Simulation summary

## sinoite (disilicon dinitride oxide), nitrogen-vacancy pair (N_O–Vac_O), Cs-symmetric defect, net charge +1
r²SCAN results
remark: the structure may be metastable in r2SCAN
mean N–Si distance (defect N to 2 Si neighbours): 1.609 Å
net spin magnetic moment: 0 μ_B

## α-quartz SiO2 (P3221), N on O's site next to interstitial F, charge -1, C1 symmetry
PBEsol at r²SCAN's lattice results
mean N–Si distance (defect N to 2 Si neighbours): 1.715 Å
bond length r(F–Si) in the defect centre: 1.753 Å

## silicon (Si), bismuth-nitrogen pair (Bi_Si–N_i), Cs-symmetric defect, net charge +2
HSE06 at r²SCAN's lattice results
mean bond length d_N–Si from the defect N to its 2 nearest Si atoms (64-atom host supercell, 1×1×1 k-mesh): 1.716 Å